## elementary step Ta(NH3)F* → Ta(NH2)F* + H* on the N-terminated (10-11) surface of ε-phase TaN
RPBE//rev-vdW-DF2 results
reaction barrier measured from the adsorbed reactant: 0.69 eV

## bond scission of adsorbed CH3CHC that gives CH2CHC* and H* on molybdenum (321)
RPBE//rev-vdW-DF2 results
reaction barrier measured from the adsorbed reactant: 0.19 eV

## cyclo[CCCHCH(O)CHCH]_ad → CCHCH(O)CHCHC_ad on the (10-15) surface of Ru
optB88-vdW//rev-vdW-DF2 results
remark: the same calculation in rev-vdW-DF2 missed its lab check
reaction barrier measured from the adsorbed reactant: 0.90 eV

## reaction cyclo[C(C)CHCHCHCH]* → CHCHCHC(C)CH* on Ni-terminated δ-Ni2Si(100) (axes b < a < c)
r2SCAN+rVV10//rev-vdW-DF2 results
remark: the same calculation in rev-vdW-DF2 missed its lab check
reaction barrier measured from the adsorbed reactant: 1.63 eV

## reaction Al(EtCp)* → Al* + (EtCp)* on Al/Ni-terminated NiAl(110)
optB88-vdW//rev-vdW-DF2 results
remark: the same calculation in rev-vdW-DF2 missed its lab check
reaction barrier measured from the adsorbed reactant: 1.75 eV
transition-state energy relative to the gas-phase reactant: -0.77 eV

## reaction Al(CH3CH(CH3)O)(CH3)* → Al(CH3CH(CH3)O)* + CH3* on Al-terminated γ-TiAl(110)
optB88-vdW//rev-vdW-DF2 results
remark: the same calculation in rev-vdW-DF2 missed its lab check
reaction barrier measured from the adsorbed reactant: 0.97 eV

## SiH2OC(CH3)(CHC(CH3)(O))* → SiH2* + acac* on Co(0001), acac: acetylacetonate
rev-vdW-DF2 results
remark: this method missed its lab check; the saddle has no imaginary mode on a rigid slab; the barrier may be far too high, as the path may not begin at the reactant's lowest pose
reaction barrier measured from the adsorbed reactant: 0.75 eV

## elementary step *AlF → *Al + *F on W(110)
optB88-vdW//rev-vdW-DF2 results
remark: the same calculation in rev-vdW-DF2 missed its lab check
reaction barrier measured from the adsorbed reactant: 1.11 eV
transition-state energy relative to the gas-phase reactant: -1.46 eV

## scission of surface-bound SiH2SiH2 to 2 surface SiH2 on the silicon-terminated (112) facet of tetragonal MoSi2
rev-vdW-DF2 results
remark: this method missed its lab check
reaction barrier measured from the adsorbed reactant: 0.91 eV

## dissociation of adsorbed Al(N(CH3)2)(Cp) into adsorbed Al(N(CH3)2) and adsorbed Cp on the Al/Sc-terminated Al3Sc(111) surface
rev-vdW-DF2 results
remark: this method missed its lab check
reaction barrier measured from the adsorbed reactant: 0.50 eV

## reaction Ta(CH3C(CH2)(CH3)N)(N(CH3)2)3* → Ta(N(CH3)2)3* + CH3C(CH2)(CH3)N* on Si-terminated TaSi2(10-12)
rev-vdW-DF2 results
remark: this method missed its lab check; the barrier may be far too high, as the path may not begin at the reactant's lowest pose
reaction barrier measured from the adsorbed reactant: 1.99 eV

## SiF3I_ad → SiF3_ad + I_ad on RhSi(011) (MnP-type, Si-terminated, axes b < a < c)
optB88-vdW//rev-vdW-DF2 results
remark: the same calculation in rev-vdW-DF2 missed its lab check
reaction barrier measured from the adsorbed reactant: 0.46 eV
transition-state energy relative to the gas-phase reactant: -0.07 eV

## reaction Ti(CH3CH(CH3)O)3(NH3)* → Ti(CH3CH(CH3)OH)(CH3CH(CH3)O)2(NH2)* on N/Ti-terminated TiN(100)
optB88-vdW//rev-vdW-DF2 results
remark: the same calculation in rev-vdW-DF2 missed its lab check
reaction barrier measured from the adsorbed reactant: 0.93 eV

## cleavage of adsorbed OH into coadsorbed H and O on an Rh(111) surface with a preexisting O coverage of 11.9 nm⁻², 1.01 nm² of surface per periodic cell
optB88-vdW//rev-vdW-DF2 results
remark: the same calculation in rev-vdW-DF2 missed its lab check on clean surfaces' barriers
reaction barrier measured from the adsorbed reactant: 1.55 eV
reverse activation energy relative to the separately adsorbed products: 0.89 eV
ΔETS relative to the clean surface (gas-phase reference for both): 1.31 eV

## surface reaction Ni(CH3C(O)CHC(CH2)O)_ads → Ni_ads + CH3C(O)CHC(CH2)O_ads on Ni(111)
optB88-vdW//rev-vdW-DF2 results
remark: the same calculation in rev-vdW-DF2 missed its lab check
reaction barrier measured from the adsorbed reactant: 0.84 eV

## the reaction CCHCHCHC* → CHCHC* + CHC* on Al-terminated Al3Ti(110)
RPBE//rev-vdW-DF2 results
reaction barrier measured from the adsorbed reactant: 1.27 eV

## *CHNH → *CH + *NH on the Si-terminated (10-12) facet of NbSi2
optB88-vdW//rev-vdW-DF2 results
remark: the same calculation in rev-vdW-DF2 missed its lab check
reaction barrier measured from the adsorbed reactant: 0.60 eV

## the reaction Al(CH3)2Cl* → Al(CH3)2* + Cl* on Al-terminated θ-CuAl2(001)
rev-vdW-DF2 results
remark: this method missed its lab check
reaction barrier measured from the adsorbed reactant: 0.41 eV
transition-state energy relative to the gas-phase reactant: -0.92 eV

## scission of chemisorbed SiF2N(CH3)2 into adsorbed N(CH3)2 and adsorbed SiF2 on CsCl-type RuSi(110) with Ru/Si termination
r2SCAN+rVV10//rev-vdW-DF2 results
remark: the same calculation in rev-vdW-DF2 missed its lab check
reaction barrier measured from the adsorbed reactant: 1.28 eV

## the reaction Co(CH3CH(CH3)NCHCHNC(CH3)CH3)(iPr-dad)* → Co(iPr-dad)* + CH3CH(CH3)NCHCHNC(CH3)CH3* on Al/Co-terminated CoAl(110), iPr-dad: 1,4-diisopropyl-1,4-diazabutadiene
r2SCAN+rVV10//rev-vdW-DF2 results
remark: the same calculation in rev-vdW-DF2 missed its lab check; the program warned about an electronic state; the energy of spin polarization is rev-vdW-DF2's; the barrier may be far too high, as the path may not begin at the reactant's lowest pose; the slab's lower magnetic state isn't used
reaction barrier measured from the adsorbed reactant: 1.61 eV

## the reaction Mo(HCl)(NH2)Cl2* → Mo(NH2)Cl2* + HCl* on Mo/N-terminated β-Mo2N(001)
RPBE//rev-vdW-DF2 results
remark: the barrier may be far too high, as the path may not begin at the reactant's lowest pose; further bonds break past the saddle
reaction barrier measured from the adsorbed reactant: 0.58 eV

## reaction Mo((CH3)3CN)* → Mo(CH3C(CH2)(CH3)N)* + H* on Si-terminated Mo5Si3(110)
optB88-vdW//rev-vdW-DF2 results
remark: the same calculation in rev-vdW-DF2 missed its lab check
reaction barrier measured from the adsorbed reactant: 2.14 eV

## bond scission of adsorbed BBB that gives B2* and B* on iridium (211)
rev-vdW-DF2 results
remark: this method missed its lab check; the saddle has no imaginary mode on a rigid slab; the surface itself rearranges; the barrier may be too low, as DFT didn't follow the whole path
reaction barrier measured from the adsorbed reactant: 0.23 eV

## the reaction TiF3* → TiF2* + F* on Si-terminated C54-TiSi2(111) precovered with 8.8 Si per nm², 1.36 nm² cell
optB88-vdW//rev-vdW-DF2 results
remark: the same calculation in rev-vdW-DF2 missed its lab check on clean surfaces' barriers
reaction barrier measured from the adsorbed reactant: 0.59 eV
reverse activation energy relative to the separately adsorbed products: 0.61 eV
ΔETS relative to the clean surface (gas-phase reference for both): 0.12 eV

## SiCl2N(C(CH3)(NCH(CH3)2))(CH(CH3)2)* decomposition to SiCl2* and iPr-amd* on CoSi(100) with Co/Si termination, iPr-amd: N,N'-diisopropylacetamidinate
r2SCAN+rVV10//rev-vdW-DF2 results
remark: the same calculation in rev-vdW-DF2 missed its lab check; the slab's lower magnetic state isn't used
reaction barrier measured from the adsorbed reactant: 0.28 eV

## decomposition of chemisorbed or physisorbed CH2CHCH to surface-bound CHCHCH and H on Al/Ir-terminated IrAl(110)
r2SCAN+rVV10//rev-vdW-DF2 results
remark: the same calculation in rev-vdW-DF2 missed its lab check
reaction barrier measured from the adsorbed reactant: 0.29 eV

## the reaction IrCp(CO)2* → Ir(cyclo[CCHCHCHCH])(CO)2* + H* on Si-terminated IrSi(011) (axes b < a < c)
rev-vdW-DF2 results
remark: this method missed its lab check
reaction barrier measured from the adsorbed reactant: 0.93 eV
transition-state energy relative to the gas-phase reactant: -1.30 eV

## elementary step cyclo[CH(SiH2)CHCHCHCH]_ads → cyclo[CH(SiH)CHCHCHCH]_ads + H_ads at the Si-terminated NiSi2(111) surface
rev-vdW-DF2 results
remark: this method missed its lab check; the saddle has no imaginary mode on a rigid slab; the barrier may be too low, as DFT didn't follow the whole path
reaction barrier measured from the adsorbed reactant: 0.91 eV